We ran r²SCAN on Ba4SrAl6 (space group P-6m2) and found that its absorption of a small sphere in water (400 to 700 nm) is 18 μm²/μm³ and its absorption of a small sphere in water (700 to 1350 nm) is 7.0 μm²/μm³. We ran r²SCAN+U on CaMn2PuO6 (space group Cm) and found that its mean Bader basin volume (Ca) is 11.5 Å³, its mean Bader basin volume (Mn) is 7.1 Å³, its mean Bader basin volume (Pu) is 16.5 Å³ and its mean Bader basin volume (O) is 11.7 Å³.